First-principles data

With DFT-r2SCAN, we obtain for the (001) surface of orthorhombic AgPd₄ in Immm, orthorhombic (20.8 Å thick layer) a D(E) averaged from about 0.2 eV below to about 0.2 eV above EF of 1.612 states/eV per atom.
With DFT-r2SCAN, we obtain for orthorhombic Cu₂Se₃Si in Imm2, orthorhombic a formation energy per atom of -0.3 eV per atom.
Calculations on Ge substituting for Sb in LaSn2Sb in P4/mmm (1 in 8) with r2SCAN+D3(BJ) yield a substitution energy of 0.5 eV.
Calculations on silicon replacing gallium in orthorhombic BiGa₂Sr₅ in Fmmm, orthorhombic (1/8 substitution) with DFT-PBEsol yield a D(E) averaged from about 0.4 eV below to about 0.4 eV above EF of 0.785 states/eV per atom.
Calculations on P substituting for Se (site 3 of 3) in Cd4Se3Te in R3m (1 in 12) with DFT-HSE06 yield a calculated maximum gap around the Fermi energy of 1.168 eV and a calculated energy gap between occupied and unoccupied states of 0.000 eV.
Calculations on a freestanding sheet of monoclinic BiSb₂ScSe₆ in Cm, monoclinic (1L) with HSE06+D3 yield an energy of cleavage of 0.2 J/m2.
Calculations on orthorhombic N₃O₃Y₈ in C222, orthorhombic with TM yield a D(E) averaged from about 0.4 eV below to about 0.4 eV above EF of 0.519 states/eV per atom.
With MACE-MPA-0 (machine-learned potential), we obtain for Mo2Co5Rh in Amm2 a volume of 12 Å³ per atom.
Calculations on the (010) surface of orthorhombic CaLa₂Zn in Immm, orthorhombic (10.8 Å thick layer) with DFT-HSE06 yield a D(E) averaged from about 0.2 eV below to about 0.2 eV above EF of 0.842 states/eV per atom.
With r2SCAN+SOC, we obtain for a neutral H interstitial in Y4Pd3Ge in Pmm2 (32-atom cell) a D(E) averaged from about 0.4 eV below to about 0.4 eV above EF of 0.605 states/eV per atom.
Calculations on monoclinic NbSe₄Te₂Ti₂ in C2/m, monoclinic with DFT-HSE06 (remark: doubtful: it includes the strain energy of another functional's geometry) yield a mixing energy relative to NbTi₂Te₆ and NbTi₂Se₆ in the C2/m structure of 6.110 meV atom⁻¹.
Calculations on a neutral Cu interstitial in Ba4Bi2O in P21/m (28-atom cell) with DFT-r2SCAN yield a maximum displacement of a host atom from its unrelaxed position of 0.475 angstrom.
Calculations on the (100) surface of V5Ga3 in I-4m2 (3.6 Å film) with r2SCAN+SOC yield a vacuum work function of 4.2 eV.
Calculations on the (110) surface of TiNb4 in C2/m (13.0 Å film) with DFT-PBEsol yield a D(E) averaged from about 0.2 eV below to about 0.2 eV above EF of 1.510 states/eV per atom.
With DFT-HSE06, we obtain for tetragonal Ge₃La₂Rh₄Zn in P4̄m2, tetragonal a D(E) averaged from about 0.4 eV below to about 0.4 eV above EF of 0.478 states/eV per atom.
Calculations on a neutral missing boron atom (site 1 of 2) in monoclinic As₃B₂In₂P in Cm, monoclinic (32-atom cell, μi = μi(pure element)) with DFT-PBEsol yield an E_form of -1.6 eV.
With DFT-r2SCAN, we obtain for cubic CSnTi₃ in Pm3̄m, cubic a volume of 15 Å³ per atom.
With DFT-HSE06, we obtain for the (010) surface of orthorhombic B₄Mn in Pnnm, orthorhombic (16.0 Å thick layer) a D(E) averaged from about 0.2 eV below to about 0.2 eV above EF of 0.068 states/eV per atom and a largest atomic spin magnetic moment of 2.167 μB.
With PBEsol+D3, we obtain for Sn substituting for Se in wurtzite MgSe in P63mc (1 in 24) a total magnetization of the cell of 2 μB and a largest atomic spin magnetic moment of 1.045 μB.
With DFT-HSE06, we obtain for tetragonal MgNi₂Sc₃ in P4/mmm, tetragonal (remark: doubtful: it includes the strain energy of another functional's geometry) a formation energy per atom of -0.4 eV per atom.
With DFT-HSE06, we obtain for rhombohedral BaCaCuPt₃ in R3m, rhombohedral a D(E) averaged from about 0.4 eV below to about 0.4 eV above EF of 0.399 states/eV per atom, a modulus of rigidity (Hill average) of 38.84 GPa, an E_VRH of 103.5 GPa, a VRH Poisson's ratio of 0.333, a longitudinal sound velocity vl (polycrystalline) of 3.647 km s⁻¹ and a polycrystalline transverse sound velocity of 1.825 km s⁻¹.
With DFT (LDA), we obtain for the (001) surface of orthorhombic Ag₂O₄P in Fddd, orthorhombic (8.9 Å thick layer) (remark: doubtful: it includes the strain energy of another functional's geometry) a γ_surf of 1.0 J/m2.
Calculations on tetragonal AgBr₃Rb in I4/m, tetragonal with DFT-r2SCAN yield an a of 7.575 angstrom and a lattice parameter c of 10.94 angstrom.
With DFT (LDA), we obtain for sulfur replacing arsenic in orthorhombic AsCa₄NTe in Cmcm, orthorhombic (1/4 substitution) (remark: doubtful: it includes the strain energy of another functional's geometry) a substitution energy of -0.7 eV.
With DFT-HSE06, we obtain for a neutral W-on-Br antisite (site 1 of 2) in WCl2Br2 in Immm (30-atom cell) a calculated energy gap between occupied and unoccupied states of 0.591 eV, a total magnetization of the cell of 1 μB and a largest atomic spin magnetic moment of 0.714 μB.
With HSEsol, we obtain for a sheet of TiSnPtS6 in Cm (2 layers) a calculated E_gap of 1.7 eV.
With DFT-HSE06, we obtain for a neutral missing zinc atom in tetragonal Co₂CrZn₂ in I4/mmm, tetragonal (25-atom cell, μi = μi(pure element)) (remark: doubtful: it includes the strain energy of another functional's geometry) an E_form of 1.5 eV.
With PET-OMAD-S (machine-learned potential), we obtain for orthorhombic Ge₂LaPt in Cmcm, orthorhombic (remark: without LO-TO splitting) a highest Γ-point phonon frequency of 231 cm⁻¹.
Calculations on rhombohedral AgCs₃K₂Sb₂ in R3̄m, rhombohedral with optPBE-vdW (remark: doubtful: it includes the strain energy of another functional's geometry) yield a formation energy per atom of -0.5 eV per atom.
With DFT-r2SCAN, we obtain for a neutral missing yttrium atom in tetragonal Al₄NiSi₂Y₂ in I4/mmm, tetragonal (36-atom simulation cell) a D(E) averaged from about 0.4 eV below to about 0.4 eV above EF of 0.306 states/eV per atom.
With SOGGA11, we obtain for Ga substituting for Co in ScCo4Al in F-43m (1 in 16) a D(E) averaged from about 0.4 eV below to about 0.4 eV above EF of 1.240 states/eV per atom, a near-EF spin polarization of -32.22 % and a largest atomic spin magnetic moment of 0.792 μB.
Calculations on a freestanding sheet of monoclinic Bi₂Sb₄SeTe₈ in C2/m, monoclinic (1L) with r2SCAN+D4 yield a calculated E_gap of 0.9 eV.